DFT results

With LDA, we obtain for tetragonal HgZnTe2(110) in I-42d, no. 122 (d_slab = 13.4 Å) an E_vac − E_CBM of 4.27 eV.